First-principles data

Calculations on CuScTeO6 (P42nm) with DFT-r2SCAN yield a largest sphere-integrated spin magnetisation of 1.03 Bohr magnetons and a relative energy of the lowest-lying non-altermagnetic spin structure (lowest altermagnet taken as zero) of -46 meV per magnetic atom.
Calculations on Ca2MnIr3 (R-3m) with DFT-r2SCAN yield a DOS at EF with SOC of 0.74 per eV per atom and a cohesive energy including spin-orbit coupling of 4.93 eV atom⁻¹.
With DFT-HSE06, we obtain for Y₆Ge₂SiSe₃ (C2/m) a calculated band gap of 0.00 eV.
With DFT-r2SCAN, we obtain for Hf₃Al₃N (Fd-3m) a main component Vzz of the EFG tensor at Hf of -22.2 ×10²¹ V/m², a hafnium electric field gradient (EFG) asymmetry parameter of 0.08, a magnitude of e²qQ/h at the Hf site of 1809 MHz, a frequency of the uppermost Hf NQR line of 387 MHz, a main component Vzz of the EFG tensor at N of -0.35 ×10²¹ V/m² and a nitrogen electric field gradient (EFG) asymmetry parameter of 0.00.
Calculations on CuScSe₂ (P2/m) with DFT-r2SCAN yield a n(Cu 3d) per atom summed over filled states of 9.7, an occupied Cu 3d band center relative to the valence band maximum of -2.33 eV, a n(Sc 3d) per atom summed over filled states of 1.7, a n(Se 4p) per atom summed over filled states of 4.8 and an occupied Se 4p band center relative to the valence band maximum of -3.48 eV.
With r2SCAN+rVV10, we obtain for C₂₁H₁₃ClO (P-1) a n(Cl 3p) per atom summed over filled states of 5.1 and an occupied Cl 3p band center relative to the valence band maximum of -3.61 eV.
With r2SCAN+U, we obtain for K₂ScU₃O₁₁ (C2/c) an energy above hull (E_hull) of 15 meV/atom and a density of 6.74 g/cm3.
With DFT-r2SCAN, we obtain for MoMnAs2 (Pmn21) a main component Vzz of the EFG tensor at Mo of 5.68 ×10²¹ V/m², a molybdenum electric field gradient (EFG) asymmetry parameter of 0.20, a magnitude of e²qQ/h at the Mo site of 3.02 MHz, a frequency of the uppermost Mo NQR line of 0.899 MHz, a main component Vzz of the EFG tensor at Mn of 1.88 ×10²¹ V/m² and a manganese electric field gradient (EFG) asymmetry parameter of 0.37.
With DFT-r2SCAN, we obtain for SrIrSi₂ (Cmcm) a DOS at the Fermi level of 0.41 per eV per atom.
With DFT-r2SCAN, we obtain for RuGe₂ (C2/m) a stiffness coefficient c44 of 114 GPa, a stiffness coefficient c55 of 110 GPa, a stiffness coefficient c66 of 95.0 GPa, a stiffness coefficient c15 of 9.0 GPa, a stiffness coefficient c25 of 8.4 GPa and a stiffness coefficient c35 of -1.3 GPa.
With DFT-HSE06, we obtain for AcAlPuO₆ (P312) a calculated minimum direct band gap of 2.79 eV.
Calculations on TmPtIn (P-62m) with DFT-r2SCAN yield a DOS at the Fermi level of 0.73 per eV per atom.
With DFT-r2SCAN, we obtain for YZrMn₁₇ (P1) a n(Y 4d) per atom summed over filled states of 2.4, a mean energy of the filled yttrium 4d states measured from the Fermi level of -2.11 eV, a n(Zr 4d) per atom summed over filled states of 3.2, a mean energy of the filled zirconium 4d states measured from the Fermi level of -1.75 eV, a n(Mn 3d) per atom summed over filled states of 5.6 and a mean energy of the filled manganese 3d states measured from the Fermi level of -3.27 eV.
With DFT-r2SCAN, we obtain for NiIr3 (Cmmm) a Ni 3d projected DOS at the Fermi level (states/eV per Ni atom) of 0.95 and an Ir 5d projected DOS at the Fermi level (states/eV per Ir atom) of 0.84.
With DFT-r2SCAN, we obtain for VRuRhGe (I-4m2) a main component Vzz of the EFG tensor at V of 2.79 ×10²¹ V/m², a vanadium electric field gradient (EFG) asymmetry parameter of 0.00, a magnitude of e²qQ/h at the V site of 3.51 MHz, a frequency of the uppermost V NQR line of 0.752 MHz, a main component Vzz of the EFG tensor at Ru of 3.03 ×10²¹ V/m² and a ruthenium electric field gradient (EFG) asymmetry parameter of 0.98.
Calculations on Y₃Mg₃Rh₂Cu (P-62m) with DFT-r2SCAN yield a small-sphere absorption in water over the 400–700 nm range of 18 μm²/μm³ and a small-sphere absorption in water over the 700–1350 nm range of 4.9 μm²/μm³.
Calculations on SrCa₂Ag₄ (Immm) with DFT-r2SCAN yield a visible transmittance T_vis at a film thickness of 10 nm of 42 %, a hyperbolic spectral bandwidth Δ(ħω) of 0.00 eV and a mean imaginary part of the interband dielectric function from 800 to 2500 nm of 29.
With DFT-r2SCAN, we obtain for Zr₃CN₂ (P-3m1) an avg. Bader charge (Zr) of 2.01 e, an avg. Bader charge (C) of -2.16 e and an avg. Bader charge (N) of -1.94 e.
With DFT-r2SCAN, we obtain for CaPtZn (P-62m) (remark: metallic, and in good metals electrons carry most of the heat) a B/G of 2.48, a longitudinal sound velocity of 3.91 km s⁻¹, a transverse wave speed cT of 2.00 km s⁻¹, an average sound speed v_avg of 2.24 km s⁻¹, a Debye temperature of 248 K and a lower limit of lattice thermal conductivity of 0.61 W m-1 K-1.
Calculations on Ni₅ZnSe (P4/mmm) with DFT-r2SCAN yield a G of 69.3 GPa, a Young's modulus of elasticity of 183 GPa, a transverse contraction ratio of 0.32, a density of 8.64 g/cm3, a bulk modulus B of 173 GPa and a universal anisotropy factor AU of 0.89.
Calculations on LiBiSeS (R3m) with DFT-r2SCAN yield a conduction-band effective mass parallel to the ab plane of 0.19 m₀ and an electron effective mass along the c axis of 2.2 m₀.
With r2SCAN+rVV10, we obtain for Pu₂Br₄F (R-3m) a V/N of 28.1 Å^3/atom.
Calculations on V5Cr5Ge6 (Cm) with DFT-r2SCAN yield a n(V 3d) per atom summed over filled states of 4.0, a mean energy of the filled vanadium 3d states measured from the Fermi level of -1.84 eV, a n(Cr 3d) per atom summed over filled states of 5.1, a mean energy of the filled chromium 3d states measured from the Fermi level of -2.32 eV, a n(Ge 4s) per atom summed over filled states of 1.3 and a mean energy of the filled germanium 4s states measured from the Fermi level of -9.68 eV.
With DFT-r2SCAN, we obtain for LaIr2Si4 (Pnma) an imaginary part of the dielectric constant due to interband transitions at 0.5 eV of 36, an imaginary part of the dielectric constant due to interband transitions at 0.75 eV of 22, an imaginary part of the dielectric constant due to interband transitions at 1 eV of 17, an imaginary part of the dielectric constant due to interband transitions at 1.25 eV of 15, an imaginary part of the dielectric constant due to interband transitions at 1.5 eV of 13 and an imaginary part of the dielectric constant due to interband transitions at 2 eV of 15.
Calculations on Ga2Si2O7 (P21/c) with DFT-r2SCAN yield a stiffness coefficient c46 of 4.7 GPa.
Calculations on La₂YIr₄Ge₃ (P-4m2) with DFT-r2SCAN yield an imaginary part of the dielectric constant due to interband transitions at 0.5 eV of 34, an imaginary part of the dielectric constant due to interband transitions at 0.75 eV of 29, an imaginary part of the dielectric constant due to interband transitions at 1 eV of 22, an imaginary part of the dielectric constant due to interband transitions at 1.25 eV of 19, an imaginary part of the dielectric constant due to interband transitions at 1.5 eV of 15 and an imaginary part of the dielectric constant due to interband transitions at 2 eV of 14.
With DFT-r2SCAN, we obtain for V3PtC (Imma) a reflectance at 450 nm of 55 %, a reflectance at 550 nm of 52 %, a reflectance at 633 nm of 54 % and a reflectance at 650 nm of 55 %.
With DFT-HSE06, we obtain for SrCa₂Se₃ (Immm) a calculated band gap of 2.99 eV.
Calculations on Ca2EuSbBr3 (P4/mmm) with DFT-HSE06 yield a calculated band gap of 1.63 eV.
Calculations on CaSbO(AsO₄) (P2₁2₁2₁) with DFT-r2SCAN yield an energy above hull (E_hull) of 102 meV/atom, an E_coh of 4.63 eV atom⁻¹, a density of 4.41 g/cm3 and a formation energy per atom including spin-orbit coupling of -1.912 eV atom⁻¹.
With DFT-r2SCAN, we obtain for Pd₆BP (R-3) a G of 32.8 GPa, a Young's modulus of elasticity of 92.1 GPa, a transverse contraction ratio of 0.40, a density of 9.80 g/cm3, a bulk modulus B of 160 GPa and a universal anisotropy factor AU of 2.2.
With DFT-r2SCAN, we obtain for MnPd₆Al (P4/mmm) a Mn local moment of 4.14 Bohr magnetons.